## larnite (Ca<sub>2</sub>SiO<sub>4</sub>)
r²SCAN results
largest eigenvalue of κ<sub>lat</sub> (r2SCAN, phonon BTE, T = 300 K): 3.40 W m⁻¹ K⁻¹

## HfGe (211) surface (Pnma)
r²SCAN results
surface energy σ: 1.5 J/m2

## Ti4V3Mn5 (Amm2)
r2SCAN, with independent particles results
k<sub>film</sub>(193 nm): 2.19
film n at 193 nm: 0.85

## V<sub>2</sub>CAs MAX phase
r²SCAN results
E<sub>form</sub>: -0.6 eV per atom

## ScCu4In (F-43m)
r²SCAN results
atomic volume: 14 A^3/atom

## Sr<sub>3</sub>Zn<sub>2</sub>Bi<sub>4</sub> (C2/m)
r²SCAN results
width of the photon-energy interval showing hyperbolic behaviour: 0.28 eV
chroma: 2
color coordinate L*: 73
a* value: -2
CIE b*: -1
smallest eigenvalue of the plasma frequency tensor: 0.90 eV

## NiFe<sub>2</sub>Ti<sub>3</sub>(PO<sub>4</sub>)<sub>6</sub> (R3)
r2SCAN+U results
E<sub>form</sub>: -2.6 eV per atom

## Ba<sub>2</sub>Ir<sub>3</sub>O<sub>8</sub> (C2/m)
r²SCAN results
calculated bandgap energy: 0.3 eV

## MgSnAsP (I2<sub>1</sub>2<sub>1</sub>2<sub>1</sub>)
strained cells' stresses (r2SCAN) results
longitudinal elastic constant supplied to AMSET: 95 GPa

## Th<sub>2</sub>TlH<sub>4</sub> (I4/mcm)
HSE06 with spin-orbit coupling results
HSE06 band gap reduction due to spin-orbit coupling: 0.00 eV

## ZnSnF<sub>4</sub> (P-1)
r2SCAN+rVV10 results
K<sub>0</sub>: 47 GPa

## BaHgO<sub>2</sub> (01-12) surface (R-3m)
r2SCAN+rVV10 results
surface energy σ: 0.4 J/m2

## MgZr4C3 (R-3m)
phonons alone in r2SCAN, at 300 K results
conduction-electron mean free path at 300 K calculated with r2SCAN plus any correction for spin-orbit interaction: 11.3 nm
ρ<sub>ph</sub>(300 K): 29.33 micro-ohm cm

## KPtAg (Imma)
r2SCAN+rVV10 results
total magnetic moment per atom: 0.0 μB per atom

## Ba<sub>2</sub>InSbSe<sub>5</sub> (010) surface (Cmc2<sub>1</sub>)
r²SCAN results
E<sub>vac</sub> − E<sub>VBM</sub>: 5.5 eV

## GaTi<sub>4</sub>N<sub>3</sub> (P6<sub>3</sub>/mmc)
r²SCAN results
theoretical density: 5.64 g cm⁻³
energy relative to competing phases: -19 meV/atom
atomization energy per atom: 6.14 eV per atom
DOS(E<sub>F</sub>): 0.18 per eV per atom